A (110)-oriented surface of CsCl-type YbIr (13.9 Å thick film) was studied in HSEsol, where its workfunction equals 3.54 eV.